First-principles data

crystal, space group, system, method, remark, result
double perovskite Bi2MnNiO6, P2_1/c, -, HSE06, -, theoretical widest gap near the Fermi level 2.126 eV; theoretical gap between filled and empty levels 2.126 eV; largest spin moment on one atom 2.817 μB
Cs2PdH2, Pnnm, "neutral V_Pd, 30-atom supercell, referenced to the pure elements", HSE06, doubtful: it includes the strain energy of another functional's geometry, formation energy 1.4 eV